With r2SCAN+rVV10, we obtain for the reaction [C3H4F3S]* + MoCl5 → Cl* + [C3H4F3S]MoCl4 at a full inhibitor layer of CF3C2H4SH (bound by CF3C2H4SH + NH2* → C3H4SF3* + NH3; 3.4 per nm²), less one molecule per cell, on a-Si3N4 with an areal density of 4.3 per nm² for NH2 and 4.3 per nm² for NH (supercell area of 1.16 nm²) (remark: one patch of a glass that a learned potential made; the reference layer relaxed to a lower form; the slab has a lower form) a reacting Mo-S distance at the transition state of 2.43 Å, a reacting Cl-Si distance at the transition state of 2.53 Å, a reacting Mo-Cl distance at the transition state of 2.47 Å and a reacting S-Si distance at the transition state of 2.53 Å.